Relaxed structures from a DFT study of a Ga vacancy near the interface of SiO2 on the polar faces of GaN

They can include metastable forms and reference structures, such as a clean host or a free molecule. Learned potentials proposed many of the starting structures, and made any amorphous part.

A periodic cell (Ga78H6N75O73Si33, charge +3), relaxed in r2SCAN:
265
Lattice="11.4786 0 0 -0.4415 11.4701 0 0.483 -0.349 25.1699" pbc="T T T"
N 2.287 8.838 0.415
N 8.446 7.191 0.494
N 5.403 8.013 0.645
N 4.589 11.103 0.558
N 9.376 4.17 0.678
N 6.244 4.874 0.725
N 3.221 5.725 0.676
N 0.111 6.464 0.689
N 1.868 0.439 0.844
N 1.008 3.453 0.824
N 10.697 9.544 0.807
N 7.714 10.349 0.817
N 10.314 1.177 0.879
N 7.194 1.917 0.866
N 4.104 2.715 0.945
Ga 8.01 5.418 1.23
Ga 1.877 7.048 1.216
Ga 10.245 7.716 1.211
Ga 4.065 9.344 1.165
Ga 6.747 0.105 1.332
Ga 3.711 0.87 1.287
Ga 11.119 4.722 1.32
Ga 4.993 6.201 1.319
Ga 7.189 8.544 1.282
Ga 1.015 10.071 1.293
Ga 8.973 2.415 1.395
Ga 2.76 3.99 1.393
Ga 0.557 1.693 1.475
Ga 5.878 3.173 1.487
Ga 9.448 10.88 1.45
N 8.064 5.477 3.241
N 1.903 7.032 3.211
N 10.253 7.759 3.224
N 4.091 9.305 3.182
N 6.755 0.11 3.31
N 3.679 0.875 3.296
N 2.77 3.964 3.34
N 11.152 4.703 3.295
N 4.988 6.243 3.271
N 7.193 8.523 3.254
N 1.023 10.054 3.261
N 0.585 1.662 3.405
N 8.957 2.415 3.362
N 5.875 3.171 3.41
N 9.421 10.833 3.386
Ga 0.133 6.504 3.839
Ga 1.918 0.362 3.918
Ga 4.088 2.66 3.944
Ga 9.382 4.211 3.909
Ga 6.31 4.979 3.917
Ga 3.22 5.759 3.89
Ga 8.508 7.245 3.882
Ga 5.409 8.036 3.856
Ga 2.352 8.799 3.88
Ga 10.744 9.531 3.889
Ga 7.64 10.309 3.911
Ga 4.547 11.066 3.898
Ga 10.292 1.151 3.985
Ga 7.198 1.883 3.966
Ga 1.008 3.457 3.955
N 0.154 6.498 5.837
N 5.426 8.024 5.847
N 1.909 0.362 5.899
N 7.198 1.895 5.926
N 4.096 2.671 5.916
N 1.015 3.44 5.908
N 9.389 4.199 5.887
N 6.305 4.973 5.886
N 3.243 5.748 5.851
N 8.517 7.253 5.906
N 2.359 8.806 5.862
N 10.76 9.549 5.86
N 7.656 10.314 5.893
N 4.564 11.069 5.88
N 10.304 1.131 5.957
Ga 10.323 7.781 6.424
Ga 6.765 0.109 6.51
Ga 3.676 0.87 6.487
Ga 0.607 1.649 6.518
Ga 8.965 2.406 6.513
Ga 5.873 3.186 6.501
Ga 2.78 3.98 6.483
Ga 11.163 4.714 6.459
Ga 8.056 5.445 6.474
Ga 4.993 6.249 6.514
Ga 1.932 7.017 6.458
Ga 7.165 8.553 6.464
Ga 4.123 9.294 6.509
Ga 1.027 10.057 6.515
Ga 9.434 10.794 6.512
N 2.767 4.002 8.443
N 11.149 4.707 8.419
N 1.954 7.025 8.415
N 10.306 7.788 8.434
N 6.791 0.104 8.491
N 3.683 0.872 8.464
N 0.626 1.651 8.524
N 8.97 2.396 8.481
N 5.882 3.194 8.476
N 8.051 5.458 8.521
N 5.013 6.23 8.491
N 7.196 8.549 8.493
N 4.159 9.292 8.485
N 1.017 10.057 8.522
N 9.463 10.765 8.502
Ga 8.531 7.262 8.695
Ga 0.174 6.5 8.938
Ga 10.306 1.104 9.033
Ga 4.076 2.701 8.992
Ga 1.95 0.355 9.107
Ga 7.19 1.903 9.085
Ga 1.023 3.485 9.055
Ga 9.405 4.183 9.06
Ga 3.249 5.752 9.137
Ga 2.379 8.797 9.064
Ga 7.69 10.318 9.101
Ga 4.578 11.088 9.064
Ga 6.273 4.956 9.179
Ga 5.463 7.979 9.204
Ga 10.767 9.503 9.22
N 0.244 6.487 10.8
N 3.998 2.73 10.892
N 10.362 1.073 10.989
N 9.396 4.149 11.024
N 2.408 8.853 11.034
O 7.804 10.536 10.993
N 7.175 1.905 11.057
N 0.96 3.503 11.082
N 3.254 5.739 11.128
N 5.446 7.955 11.117
N 4.59 11.111 11.083
N 1.983 0.409 11.228
N 6.212 4.899 11.232
N 10.819 9.448 11.295
Ga 0.602 1.69 11.382
Ga 4.226 9.273 11.421
Ga 11.123 4.838 11.526
Ga 3.788 1.003 11.636
Ga 9.005 2.299 11.597
Ga 5.722 3.045 11.64
Ga 1.974 7.046 11.564
Ga 6.816 0.106 11.669
Ga 2.756 3.978 11.769
Ga 9.517 10.804 11.81
Ga 7.941 4.956 11.896
Ga 1.159 10.083 11.866
Ga 4.974 6.322 11.95
Ga 11.026 7.679 12.11
H 1.123 7.515 12.96
N 8.305 8.282 13.049
O 10.683 6.005 13.057
O 4.94 2.03 13.158
H 2.712 3.811 13.289
O 8.996 2.224 13.389
O 6.369 11.174 13.414
O 8.236 5.393 13.562
N 7.385 8.452 13.614
O 1.351 9.811 13.646
O 9.614 11.228 13.562
O 4.824 6.373 13.781
Si 9.669 5.588 14.285
Si 9.567 1.073 14.368
Si 4.998 2.463 14.729
O 6.148 3.594 14.842
O 3.064 8.032 14.782
Si 6.959 0.002 14.947
Si 2.233 9.428 14.928
O 10.19 4.274 15.008
O 3.344 10.641 15.04
Si 3.934 6.672 15.1
O 10.728 1.708 15.295
O 2.881 5.425 15.29
O 9.662 6.859 15.274
O 8.335 0.645 15.366
O 3.596 2.836 15.394
O 5.575 1.044 15.492
O 1.051 3.5 15.709
Si 10.963 3.183 15.933
O 5.867 10.31 15.873
Si 2.562 3.992 15.975
O 7.427 5.818 15.985
Si 4.428 11.019 16.143
Si 6.81 4.314 16.168
O 1.414 9.429 16.292
O 4.766 6.84 16.521
Si 8.554 6.921 16.462
O 7.898 3.274 16.722
O 8.152 8.477 16.653
O 10.42 9.871 16.883
O 5.587 4.473 17.21
O 10.362 3.243 17.447
O 2.713 4.078 17.549
Si 0.412 9.58 17.54
Si 8.957 9.596 17.535
O 3.917 11.029 17.618
O 8.014 10.888 17.723
Si 5.268 5.955 17.833
O 9.159 6.422 17.864
Si 8.836 3.145 18.059
O 0.439 8.178 18.352
O 0.881 10.81 18.503
O 6.638 6.395 18.626
O 8.556 1.761 18.821
Si 2.757 4.881 18.944
O 4.085 5.825 18.913
Si 7.966 0.27 19.027
O 9.31 9.131 19.042
O 6.366 0.256 19.097
O 8.391 4.323 19.086
O 1.462 5.825 19.126
Si 8.163 5.933 19.064
Si 4.803 -0.094 19.175
O 4.01 1.269 19.473
Si 0.967 7.29 19.605
Si 1.141 -0.127 20.044
O 2.843 3.716 20.035
O 3.986 10.061 20.043
O 2.245 8.044 20.241
O 1.578 1.418 20.277
Si 3.03 2.164 20.414
Si 9.391 10.066 20.381
O 8.086 11.023 20.369
O 10.635 11.094 20.43
O 8.599 6.599 20.453
O 11.233 7.067 20.669
Si 2.815 9.379 20.957
O 1.624 10.47 21.038
Si 9.774 7.328 21.309
O 9.504 8.918 21.494
O 3.787 2.244 21.833
O 5.356 0.096 22.253
O 3.216 8.959 22.474
Si 4.787 1.479 22.83
O 9.661 6.716 22.825
O 5.724 8.952 23.341
O 4.94 4.498 23.444
O 11.068 4.546 23.513
O 2.328 5.014 23.523
O 1.112 7.611 23.479
O 5.998 2.236 23.606
O 9.76 2.198 23.6
O 8.362 4.4 23.612
O 6.962 6.546 23.624
O 1.132 1.177 23.709
Ga 5.592 10.696 23.691
O 7.78 -0.264 23.767
O 4.254 6.917 23.77
O 8.309 8.613 23.814
Si 2.258 8.678 23.773
O 9.908 10.634 23.8
Ga 6.601 4.005 23.937
Ga 0.759 5.861 23.885
Si 8.515 7.026 23.922
O 1.564 10.158 23.879
O 3.725 0.904 23.985
Si 9.787 3.741 24.015
Si 3.777 5.376 24.04
Si 5.724 7.555 24.035
Ga 10.86 0.875 24.066
Si 8.438 10.153 24.21
Si 2.288 0.231 24.252
H 7.649 1.542 25.009
H 1.498 3.043 24.969
H 11.133 9.318 24.959
H 4.698 2.403 25.101

A periodic cell (Ga78H6N75O73Si33, charge +1), relaxed in r2SCAN:
265
Lattice="11.4786 0 0 -0.4415 11.4701 0 0.483 -0.349 25.1699" pbc="T T T"
N 2.244 8.821 0.406
N 8.408 7.172 0.481
N 4.524 11.078 0.598
N 9.316 4.145 0.687
N 6.189 4.838 0.728
N 3.159 5.696 0.692
N 0.059 6.447 0.688
N 5.355 7.963 0.666
N 1.82 0.428 0.817
N 0.94 3.429 0.838
N 10.647 9.529 0.802
N 7.651 10.307 0.821
N 10.243 1.156 0.903
N 7.128 1.884 0.892
N 4.039 2.685 0.961
Ga 7.951 5.398 1.24
Ga 1.818 7.028 1.235
Ga 10.194 7.7 1.227
Ga 4.008 9.303 1.19
Ga 3.642 0.845 1.34
Ga 11.056 4.705 1.341
Ga 4.931 6.156 1.347
Ga 7.137 8.501 1.302
Ga 0.964 10.056 1.29
Ga 6.692 0.071 1.372
Ga 8.905 2.395 1.429
Ga 2.69 3.96 1.421
Ga 0.495 1.663 1.491
Ga 5.81 3.144 1.512
Ga 9.384 10.849 1.469
N 7.975 5.435 3.237
N 1.816 6.994 3.229
N 10.175 7.725 3.218
N 4.003 9.267 3.2
N 6.665 0.071 3.337
N 3.583 0.843 3.325
N 11.062 4.67 3.307
N 4.899 6.197 3.292
N 7.108 8.481 3.264
N 0.933 10.024 3.265
N 0.492 1.623 3.417
N 8.863 2.38 3.386
N 5.781 3.136 3.433
N 2.675 3.925 3.361
N 9.328 10.79 3.398
Ga 3.128 5.716 3.929
Ga 0.037 6.468 3.882
Ga 8.434 7.197 3.899
Ga 5.322 7.992 3.884
Ga 2.256 8.763 3.905
Ga 10.651 9.487 3.925
Ga 7.548 10.264 3.948
Ga 4.451 11.031 3.932
Ga 1.817 0.325 3.963
Ga 10.195 1.108 4.014
Ga 7.103 1.848 4.007
Ga 3.992 2.63 3.992
Ga 0.909 3.419 3.992
Ga 9.29 4.18 3.95
Ga 6.229 4.943 3.961
N 1.778 0.318 5.931
N 0.89 3.385 5.935
N 9.273 4.157 5.907
N 6.198 4.937 5.918
N 3.129 5.69 5.887
N 0.032 6.451 5.861
N 8.43 7.187 5.858
N 5.312 7.979 5.867
N 2.24 8.761 5.879
N 10.633 9.492 5.89
N 7.522 10.257 5.919
N 4.431 11.04 5.906
N 10.17 1.073 5.971
N 7.071 1.85 5.959
N 3.971 2.633 5.955
Ga 3.536 0.836 6.546
Ga 11.042 4.665 6.522
Ga 4.877 6.201 6.55
Ga 1.806 6.963 6.488
Ga 10.18 7.718 6.526
Ga 7.102 8.444 6.474
Ga 4.003 9.259 6.519
Ga 6.634 0.062 6.552
Ga 0.456 1.599 6.575
Ga 8.846 2.369 6.554
Ga 5.751 3.154 6.552
Ga 2.639 3.929 6.554
Ga 7.957 5.427 6.566
Ga 0.897 10.007 6.558
Ga 9.299 10.737 6.551
N 1.838 6.954 8.421
N 7.115 8.396 8.412
N 6.612 0.052 8.548
N 3.498 0.848 8.519
N 0.41 1.574 8.55
N 8.823 2.336 8.493
N 5.722 3.157 8.516
N 2.591 3.941 8.514
N 11.023 4.639 8.467
N 7.92 5.397 8.514
N 10.182 7.718 8.477
N 4.016 9.273 8.504
N 0.88 10 8.548
N 4.876 6.206 8.566
N 9.26 10.676 8.554
Ga 0.062 6.437 9.005
Ga 5.372 7.994 9.044
Ga 7.473 10.153 9.028
Ga 10.093 1.017 9.135
Ga 7.058 1.875 9.121
Ga 3.928 2.674 9.068
Ga 9.256 4.131 9.13
Ga 2.243 8.711 9.086
Ga 4.376 11.071 9.148
Ga 1.736 0.318 9.169
Ga 0.832 3.373 9.175
Ga 6.179 4.918 9.232
Ga 3.104 5.699 9.198
Ga 8.437 7.157 9.205
Ga 10.617 9.445 9.248
N 0.175 6.412 10.87
N 6.495 9.84 10.885
N 9.995 0.889 11.044
N 3.858 2.751 10.979
N 2.297 8.691 10.997
N 5.659 8.945 10.95
N 7.025 1.877 11.059
N 9.237 4.082 11.05
N 8.501 7.101 11.076
N 1.706 0.331 11.204
N 0.749 3.317 11.197
N 3.137 5.696 11.171
N 4.237 11.225 11.196
N 6.145 4.881 11.276
N 10.721 9.382 11.359
Ga 3.419 1.059 11.611
Ga 10.961 4.748 11.6
Ga 0.235 1.494 11.73
Ga 8.815 2.321 11.717
Ga 5.636 3.037 11.744
Ga 10.225 7.468 11.658
Ga 6.458 0.19 11.763
Ga 2.524 3.907 11.823
Ga 7.974 5.437 11.788
Ga 1.779 6.951 11.795
Ga 1.044 9.946 11.805
Ga 3.759 9.506 11.86
Ga 4.766 5.849 12.143
Ga 9.599 10.725 12.189
O 10.617 5.962 13.063
O 8.292 9.981 13.238
O 4.951 2.237 13.3
H 1.657 7.075 13.32
O 2.298 9.873 13.331
O 7.009 0.422 13.421
O 11.172 0.442 13.356
O 9.424 2.384 13.438
H 2.536 3.85 13.355
O 8.178 5.267 13.586
O 4.985 6.628 13.736
Si 9.575 5.635 14.277
Si 7.482 10.924 14.32
Si 10.146 1.301 14.382
Si 5.083 2.54 14.897
Si 2.682 9.605 14.938
O 6.133 3.784 15.034
O 3.358 8.159 15.049
O 9.099 0.283 15.073
O 3.813 10.731 15.125
O 10.155 4.475 15.219
O 3.119 5.538 15.181
Si 4.165 6.77 15.16
O 9.592 7.009 15.163
O 3.597 2.943 15.423
O 6.422 10.386 15.445
O 11.011 1.989 15.533
O 5.65 1.312 15.786
O 1.123 3.947 15.84
Si 2.703 4.183 15.963
O 1.48 9.707 16.002
Si 5.097 11.179 16.008
Si 11.081 3.506 16.1
O 7.526 5.887 16.11
Si 6.934 4.37 16.314
Si 8.641 7.045 16.464
O 5 6.829 16.567
O 8.266 8.608 16.725
O 8.058 3.325 16.815
O 10.56 9.97 16.876
Si 0.603 9.659 17.382
O 2.985 4.378 17.504
O 5.834 4.531 17.498
O 4.769 10.825 17.544
O 10.522 3.496 17.63
Si 9.1 9.729 17.566
O 8.178 11.04 17.812
O 9.315 6.557 17.858
Si 5.471 6.051 17.951
Si 8.985 3.297 18.163
O 0.69 8.215 18.151
O 1.138 10.816 18.402
O 6.809 6.613 18.707
O 8.796 1.911 18.954
Si 2.978 5.021 18.962
O 4.271 6.012 19.03
Si 5.14 -0.113 19.086
Si 8.326 6.101 19.078
O 9.498 9.237 19.061
Si 8.199 0.423 19.151
O 4.161 1.184 19.203
O 8.49 4.488 19.153
O 1.645 5.905 19.197
O 6.62 0.443 19.4
Si 1.122 7.405 19.517
Si 1.398 -0.054 19.918
O 3.127 3.738 19.909
O 4.234 10.084 20.005
O 1.777 1.514 20.053
O 2.359 8.219 20.144
Si 3.277 2.155 20.183
Si 9.643 10.16 20.398
O 10.917 11.142 20.363
O 8.759 6.762 20.469
O 8.38 11.158 20.46
O 11.372 7.215 20.583
Si 3.016 9.48 20.917
O 1.912 10.662 20.978
Si 9.948 7.442 21.326
O 9.743 9.035 21.538
O 4.007 2.173 21.617
O 5.29 -0.011 22.347
O 3.253 8.945 22.444
Si 4.802 1.445 22.798
O 9.744 6.776 22.829
O 1.12 7.605 23.447
O 5.711 8.92 23.403
O 4.881 4.422 23.488
O 11.03 4.534 23.534
O 2.285 5.003 23.526
O 6.021 2.19 23.578
O 9.703 2.192 23.603
O 8.329 4.409 23.611
O 6.963 6.535 23.612
O 1.052 1.163 23.711
Si 2.264 8.682 23.729
O 7.734 -0.28 23.794
O 4.247 6.864 23.767
O 8.304 8.605 23.768
O 1.596 10.174 23.821
O 9.862 10.629 23.831
Ga 5.55 10.655 23.786
O 3.627 1.039 23.913
Ga 6.569 3.964 23.946
Ga 0.721 5.863 23.895
Si 8.526 7.02 23.894
Si 9.744 3.731 24.029
Ga 10.791 0.871 24.098
Si 3.733 5.339 24.06
Si 5.709 7.508 24.059
Si 2.252 0.255 24.221
Si 8.392 10.131 24.219
H 7.579 1.505 25.035
H 1.431 3.021 24.984
H 11.072 9.306 24.956
H 4.598 2.36 25.116

A periodic cell (Ga78H6N75O73Si33, charge -1), relaxed in r2SCAN:
265
Lattice="11.4786 0 0 -0.4415 11.4701 0 0.483 -0.349 25.1699" pbc="T T T"
N 2.251 8.823 0.404
N 8.412 7.172 0.482
N 4.533 11.08 0.587
N 9.327 4.149 0.673
N 6.197 4.843 0.716
N 3.165 5.697 0.685
N 0.066 6.449 0.682
N 5.359 7.969 0.659
N 1.829 0.435 0.809
N 0.949 3.433 0.831
N 10.655 9.532 0.792
N 7.661 10.316 0.814
N 10.256 1.159 0.886
N 7.14 1.891 0.876
N 4.046 2.689 0.944
Ga 7.96 5.397 1.247
Ga 1.826 7.029 1.243
Ga 10.204 7.704 1.234
Ga 4.015 9.307 1.197
Ga 3.651 0.851 1.341
Ga 11.065 4.707 1.347
Ga 4.939 6.16 1.348
Ga 7.143 8.509 1.306
Ga 0.97 10.062 1.296
Ga 6.701 0.08 1.37
Ga 8.918 2.398 1.426
Ga 2.699 3.962 1.425
Ga 0.504 1.668 1.494
Ga 5.818 3.148 1.505
Ga 9.397 10.854 1.47
N 7.989 5.439 3.228
N 1.828 6.999 3.221
N 10.19 7.732 3.212
N 7.12 8.486 3.249
N 4.011 9.274 3.186
N 6.676 0.08 3.318
N 3.592 0.852 3.311
N 11.076 4.676 3.301
N 4.911 6.204 3.28
N 0.942 10.032 3.256
N 0.503 1.63 3.41
N 8.882 2.386 3.37
N 5.791 3.146 3.415
N 2.687 3.933 3.355
N 9.344 10.798 3.384
Ga 3.143 5.724 3.941
Ga 0.05 6.475 3.895
Ga 8.447 7.204 3.903
Ga 5.333 8 3.888
Ga 2.264 8.771 3.91
Ga 10.661 9.497 3.941
Ga 7.562 10.271 3.946
Ga 4.463 11.04 3.929
Ga 1.829 0.331 3.971
Ga 10.208 1.111 4.028
Ga 7.118 1.86 4
Ga 4.006 2.638 3.996
Ga 0.922 3.423 4.003
Ga 9.305 4.185 3.957
Ga 6.24 4.951 3.966
N 8.449 7.196 5.842
N 5.324 7.994 5.842
N 1.791 0.326 5.924
N 7.093 1.871 5.928
N 3.988 2.644 5.942
N 0.909 3.39 5.934
N 9.296 4.165 5.9
N 6.215 4.951 5.906
N 3.148 5.703 5.885
N 0.051 6.458 5.858
N 2.245 8.772 5.863
N 10.643 9.504 5.89
N 7.538 10.267 5.884
N 4.443 11.052 5.875
N 10.186 1.074 5.969
Ga 6.654 0.075 6.535
Ga 3.553 0.844 6.55
Ga 11.063 4.672 6.536
Ga 1.825 6.978 6.5
Ga 10.196 7.729 6.54
Ga 7.115 8.461 6.48
Ga 4.014 9.272 6.521
Ga 0.471 1.602 6.598
Ga 8.863 2.374 6.56
Ga 5.773 3.165 6.555
Ga 2.66 3.94 6.568
Ga 7.976 5.439 6.57
Ga 4.903 6.226 6.571
Ga 0.907 10.017 6.578
Ga 9.294 10.737 6.588
N 1.86 6.973 8.425
N 7.141 8.398 8.372
N 6.637 0.085 8.463
N 3.513 0.862 8.5
N 8.852 2.343 8.485
N 5.746 3.172 8.501
N 2.616 3.957 8.515
N 11.055 4.645 8.47
N 7.951 5.4 8.502
N 4.912 6.233 8.548
N 10.213 7.727 8.476
N 4.012 9.293 8.463
N 0.432 1.576 8.559
N 0.887 10.015 8.553
N 9.248 10.675 8.556
Ga 0.086 6.446 9.023
Ga 10.103 1.003 9.147
Ga 7.077 1.869 9.11
Ga 3.954 2.679 9.068
Ga 9.283 4.136 9.133
Ga 5.416 8.037 9.12
Ga 2.252 8.735 9.101
Ga 4.435 11.093 9.107
Ga 1.768 0.324 9.205
Ga 0.861 3.374 9.199
Ga 6.204 4.933 9.23
Ga 3.151 5.724 9.197
Ga 8.446 7.181 9.2
Ga 7.439 10.135 9.155
Ga 10.616 9.465 9.275
N 0.241 6.404 10.885
N 5.728 8.651 10.948
N 6.785 9.775 10.919
N 7.053 1.83 11.04
N 3.893 2.733 10.969
N 9.291 4.053 11.044
N 8.604 7.029 11.047
N 2.34 8.719 11.048
N 10.022 0.865 11.053
N 4.302 11.202 11.129
N 1.753 0.335 11.226
N 0.804 3.315 11.211
N 3.235 5.734 11.15
N 6.198 4.86 11.257
N 10.753 9.387 11.344
Ga 4.067 9.353 11.401
Ga 6.609 -0.012 11.624
Ga 3.502 1.02 11.624
Ga 11.007 4.738 11.606
Ga 10.286 7.477 11.642
Ga 8.828 2.293 11.701
Ga 5.676 3 11.727
Ga 0.263 1.472 11.755
Ga 2.61 3.935 11.812
Ga 8.023 5.404 11.761
Ga 1.857 6.949 11.806
Ga 1.085 9.957 11.893
Ga 4.922 6.037 12.061
Ga 9.565 10.667 12.202
O 10.658 5.928 13.084
O 7.022 0.352 13.333
O 4.911 2.216 13.277
H 2.575 3.94 13.344
H 1.703 6.997 13.326
O 11.129 0.467 13.375
O 9.413 2.433 13.43
O 8.422 9.952 13.441
O 8.186 5.272 13.575
O 1.696 9.894 13.608
O 4.985 6.529 13.792
Si 9.58 5.633 14.264
Si 7.466 10.937 14.332
Si 10.1 1.33 14.376
Si 5.029 2.541 14.86
O 3.31 8.182 14.928
Si 2.534 9.601 14.936
O 6.109 3.761 15.001
O 3.718 10.717 15.014
O 9.002 0.398 15.112
Si 4.112 6.805 15.138
O 9.576 7.008 15.159
O 10.101 4.493 15.27
O 3.041 5.598 15.281
O 3.558 2.99 15.4
O 6.361 10.413 15.44
O 10.976 2.002 15.541
O 5.55 1.301 15.759
O 1.073 3.964 15.868
Si 4.986 11.16 15.924
Si 2.655 4.202 15.979
Si 11.034 3.507 16.116
O 7.469 5.912 16.091
Si 6.88 4.39 16.271
O 1.605 9.649 16.257
Si 8.61 7.044 16.441
O 4.937 6.906 16.571
O 8.252 8.607 16.735
O 7.994 3.354 16.816
O 10.565 9.95 16.886
O 5.758 4.566 17.437
O 2.916 4.304 17.542
Si 0.579 9.638 17.483
O 4.628 10.815 17.473
Si 9.097 9.729 17.557
O 10.463 3.48 17.651
O 9.258 6.54 17.847
O 8.17 11.038 17.794
Si 5.411 6.082 17.913
Si 8.917 3.299 18.157
O 0.604 8.192 18.253
O 1.03 10.809 18.529
O 6.749 6.612 18.702
O 8.699 1.91 18.945
Si 5.049 -0.13 19.011
Si 2.94 5 18.972
O 4.22 6.007 19.008
Si 8.132 0.407 19.112
Si 8.266 6.097 19.063
O 9.498 9.272 19.069
O 4.092 1.183 19.177
O 8.427 4.484 19.163
O 1.609 5.88 19.244
O 6.545 0.391 19.318
Si 1.079 7.373 19.579
O 3.102 3.736 19.95
Si 1.326 -0.048 20.028
O 4.145 10.091 19.973
O 1.744 1.512 20.149
Si 3.252 2.149 20.197
O 2.313 8.196 20.206
Si 9.581 10.176 20.419
O 8.299 11.153 20.439
O 8.707 6.763 20.454
O 10.843 11.179 20.498
O 11.332 7.175 20.645
Si 2.973 9.479 20.936
O 1.857 10.645 21.057
Si 9.889 7.431 21.327
O 9.668 9.024 21.536
O 4.038 2.158 21.601
O 5.31 -0.025 22.339
O 3.261 8.954 22.46
Si 4.82 1.429 22.788
O 9.707 6.763 22.825
O 1.129 7.604 23.446
O 5.72 8.912 23.387
O 4.883 4.416 23.483
O 11.029 4.547 23.515
O 2.291 5.001 23.518
O 6.031 2.186 23.565
O 9.728 2.196 23.582
O 8.33 4.39 23.595
O 6.96 6.529 23.616
O 1.065 1.159 23.692
Si 2.269 8.682 23.743
O 7.741 -0.284 23.779
O 4.251 6.86 23.758
O 8.3 8.605 23.778
O 1.591 10.169 23.831
Ga 5.557 10.644 23.788
O 9.865 10.63 23.811
O 3.637 1.027 23.895
Ga 6.572 3.961 23.946
Ga 0.728 5.863 23.897
Si 8.516 7.022 23.909
Si 9.752 3.733 24.02
Ga 10.805 0.869 24.09
Si 3.738 5.336 24.06
Si 5.709 7.508 24.059
Si 2.26 0.252 24.217
Si 8.4 10.135 24.218
H 11.083 9.306 24.946
H 7.592 1.511 25.02
H 1.441 3.025 24.977
H 4.598 2.366 25.099
